We ran HSE06@PBE on LuAgZnP$_2$ (space group P3m1, No. 156) (-1% uniaxial strain along [0001]) and found that its calculated E$_g$^dir is 1.599 eV.